First-principles data

| formula | space group | functional | shear modulus [GPa] | Young's modulus [GPa] |
|---|---|---|---|---|
| Bi2TeS2 | R3m | r2SCAN+D4 | 19 | 47 |
| Ti4In2C | I41/amd | r²SCAN | 75 | 188 |